1. galena (PbS), substitutional N on the S site: DD-RSH-CAM distance from the N atom to its nearest neighbour, Pb (charge -1) 2.28 Å, displacement of the N atom from the lattice site (charge -1) 0.54 Å
2. baddeleyite-type HfO₂, complex of substitutional C on the O site and substitutional Ti on the Hf site, charge -1, spin 1/2, on the O site with 4 Hf at a mean 2.20 Å, about C1 symmetry, nucleus: O with 3 Hf at 2.04 to 2.15 Å, 2.93 Å from the atom with the most spin: PBEsol on HSE06 geometries (remark: this charge is never the stable one) isotropic ¹⁷O hyperfine coupling a -6.64 MHz, axial ¹⁷O hyperfine coupling b (A∥ = a + 2b) -4.26 MHz, quadrupole coupling eQVzz/h of ¹⁷O -0.59 MHz, net spin on the atom (in its Voronoi cell) 0.031 electrons
3. zinc-blende SeZn, substitutional B on the Se site, 1 × 10^20 defects per cm^3, each with charge -1 and 2 unpaired electrons, no phonon scattering by free carriers: HSE06 (partly with r²SCAN force constants) + T-matrix and Boltzmann transport (remark: the same calculation in r2SCAN missed its lab check on dopants that give free carriers; the defect's scattering is probably a little low; leaves out scattering by the defect's spin or reorientation; from a small supercell, whose images affect the defect strongly) mean phonon-defect scattering rate (0.5 THz) 0.053 ns⁻¹, mean phonon-defect scattering rate (1 THz) 0.90 ns⁻¹, mean phonon-defect scattering rate (1.5 THz) 8.1 ns⁻¹, mean phonon-defect scattering rate (2 THz) 43 ns⁻¹, mean phonon-defect scattering rate (3 THz) 67 ns⁻¹
4. Si2N2O (Cmc21), Al on Si's site next to O on N's site, charge +1, spin 1/2, about C1 symmetry, nucleus: Si with 1 O at 1.60 Å and 3 N at 1.70 to 1.76 Å, 1.76 Å from the atom with the most spin: DD-PBE0 on HSE06 geometries (remark: the isotropic part lacks core polarization) isotropic ²⁹Si hyperfine coupling a 26.2 MHz, axial ²⁹Si hyperfine coupling b (A∥ = a + 2b) -0.21 MHz
5. interstitial C near the SiO₂/4H-SiC interfaces on both polar faces (model 3), C-face (0001̄) 4H-SiC/a-SiO₂ interface 2, 5.0 Å into the SiO₂, 1 O + 1 Si bonds when charged +2, 1 O + 2 Si bonds when charged -2: HSE06 (remark: one site in one model) net spin moment (charge state 0) 0.00 μB, length of the C atom's shortest bond, to O (charge state 0) 1.220 Å, intrinsic atomic orbital (IAO) charge of the C atom (charge state 0) -0.20 e
6. SiI₃N(CH₃)₂/C54-TiSi₂(131) (Si/Ti-terminated, axis convention a < b < c): optB88-vdW//rev-vdW-DF2 (remark: the same calculation in rev-vdW-DF2 missed its lab check on binding energies; an adsorbed state has a lower form, perhaps behind a barrier; some starts fell apart, so it may be short-lived) harmonic free energy of adsorption at 10 Pa (200 °C) -0.54 eV, harmonic free energy of adsorption at 10 Pa (300 °C) -0.25 eV, harmonic free energy of adsorption at 10 Pa (400 °C) 0.03 eV
7. HCl/Ge(100) at a coverage of 3.1 HCl per nm² (starting from the clean p(2×2) buckled-dimer surface), recoil ejection of H from the surface, H bonded to 1 surface Ge atom and 0.52 Å lower than the highest atom, initial velocity along the outward normal, 1.28 nm² supercell, T = 0 K: r2SCAN (remark: Bader's method divides the host's own bonds unreliably) mean Bader charge of the Ge bonded to it (before the kick) 0.31 e
8. shorted parallel-plate capacitor made of (0001)-oriented WZ Zn₀.₆₇Mg₀.₃₃O and (001)-oriented, aluminum-terminated RuAl electrodes, thickness 8 cation layers, zigzag-chain ordering of the minority cation, RuAl in the CsCl structure strained to the film's in-plane lattice, single domain, abrupt interfaces: LDA on r²SCAN+rVV10 geometries (remark: not checked against measurements; the electrode is strained by up to 5.9%; sensitive to the k-mesh; carriers spilled into the film in r2SCAN+rVV10, so barriers and fields reflect a pinned band edge, not the interface) out-of-plane electric field in the film (negative if it opposes the polarization) -1.6 MV/cm
9. dimerized Si(100)-(2×1) with one terminal Si-F bond per dimer atom, etch step F2(g) → F (on a further Si) + F (on the site's neighbour Si and the site's own Si), with the surface's Si-Si (the named bond) parted (the first reaction of F2 near the Si-Si back bond of (*Si)2(*SiF)SiF; biaxially strained by -2%), 1.14 nm² supercell: HSE06-D3(BJ)//r²SCAN+rVV10 (remark: r2SCAN+rVV10 missed its lab check on barriers; another bond may react more easily; its electronic state is in doubt) activation barrier (from the adsorbed state) 0.03 eV, transition-state energy (relative to the separated reactants) 0.04 eV, reverse barrier 5.46 eV, overall barrier (largest rise from any state to a later one) 0.04 eV
10. wurtzite AlN (P6₃mc), complex of substitutional Ca on the Al site and substitutional Mg on the Al site, charge 0, spin 1, about Cs symmetry, nucleus: Al with 4 N at 1.87 to 1.88 Å, 4.86 Å from the atom with the most spin, mean of 2 alike: HSE06 (remark: the ground state is unsure; the isotropic part lacks core polarization) principal ²⁷Al hyperfine value (smallest in size) -13.0 MHz, principal ²⁷Al hyperfine value (middle in size) -14.2 MHz, principal ²⁷Al hyperfine value (largest in size) -14.6 MHz
11. P (Cmce), A17 structure with a shortest and b longest, pulled along [100], remaining stresses zero: rev-vdW-DF2 true tensile stress (at 1% tensile strain) 1.37 GPa, true tensile stress (at 2.5% tensile strain) 3.12 GPa, true tensile stress (at 5% tensile strain) 5.34 GPa, true tensile stress (at 7.5% tensile strain) 7.05 GPa, true tensile stress (at 10% tensile strain) 8.88 GPa, true tensile stress (at 12.5% tensile strain) 10.9 GPa
12. regular O atom (as a self-trapping site) near the interface of amorphous HfO2 on amorphous InGaZn4O7, 3.6 Å from interface 2 in a-HfO₂, coordinated by 3 Hf: TASK (remark: one site in one model; one charge is only metastable; the glass itself may hold the carrier; not converged with the cell's size; the same calculation in HSE06 missed its lab check) transition level above valence band of amorphous InGaZn4O7 (+2/+1) -0.19 eV
13. gaseous VEt3(OH), name: triethyl(hydroxo)vanadium: binary-encounter-Bethe (BEB) theory on G0W0 levels//ωB97X-D3(BJ) (remark: not checked against measurements) peak total electron-impact ionization cross section 25.5 Å², electron energy at the peak of the ionization cross section 74 eV
14. a-In–Ga–Zn–O with cation ratio In:Ga:Zn = 4:1:1, In atom (bonded to 6 O at 2.11 to 2.47 Å), quenched sample no. 7, free of defects: HSE06 on r²SCAN geometries (remark: such values missed their lab check, which had only other elements; a learned potential made the glass) quadrupole coupling C_Q of ¹¹⁵In 180 MHz
15. Zn₂SnO₄ (P₄₁₂₂) with 12.5% Zr substitution for Zn (3.1×10²¹ cm⁻³), ordered array of neutral impurities, 4 nearest-neighbor O, pure host's r2SCAN lattice, local symmetry 1, spin-orbit coupling neglected: HSE06 on r²SCAN geometries (remark: not checked against measurements; the host is distorted throughout the cell; another form is close in energy, and other methods may prefer it) shift on doping of the lowest level into which the valence band edge splits -0.179 eV, spectral weight of the lowest level into which the valence band edge splits 12 %, shift on doping of the second-lowest level into which the valence band edge splits -0.115 eV, spectral weight of the second-lowest level into which the valence band edge splits 12 %, shift on doping of the third-lowest level into which the valence band edge splits -0.048 eV, spectral weight of the third-lowest level into which the valence band edge splits 29 %
16. protonolysis reaction Ta(NH₂)₃F₂(g) + NH₃(g) → Ta(NH₂)₄F(g) + HF(g): collision-limit rate theory on PBE0-D3(BJ)//ωB97X-D3(BJ) (remark: the same calculation in ωB97M-V missed its lab check on rates; no saddle was found, and the real rate may be far lower) log10 of an upper bound on the rate constant in cm³ molecule⁻¹ s⁻¹ (100 °C, high-pressure limit) -23.8, log10 of an upper bound on the rate constant in cm³ molecule⁻¹ s⁻¹ (200 °C, high-pressure limit) -20.7, log10 of an upper bound on the rate constant in cm³ molecule⁻¹ s⁻¹ (300 °C, high-pressure limit) -18.7, log10 of an upper bound on the rate constant in cm³ molecule⁻¹ s⁻¹ (400 °C, high-pressure limit) -17.3